With r2SCAN+rVV10, we obtain for Au3 Bi4 Nd3 (I$\bar{4}$3d) an electron effective mass of 0.20 m₀.
With BEEF-vdW, on RPBE's structures, we obtain for the (312) face of Fe5 Ni7 (C2/m) a BEEF-vdW hydrogen adsorption energy E$_{ads}$ of -0.16 eV.
With r2SCAN+rVV10, we obtain for 1T-nickel ditelluride an exfoliation energy of 35.1 meV/Å^2 and an exfoliation energy E$_{exf}$ (dispersion term omitted) of 16.61 meV/Å^2.
Calculations on Li1 Mg3 Pt4 (P4/mmm) with r2SCAN yield a theoretical density of 11.98 g/cm3, an E$_{hull}$ (compound itself excluded from the hull) of 16 meV/atom, an E$_{coh}$ per atom of 4.51 eV atom⁻¹ and a total density of states (TDOS) at E$_F$ of 0.25 per eV per atom.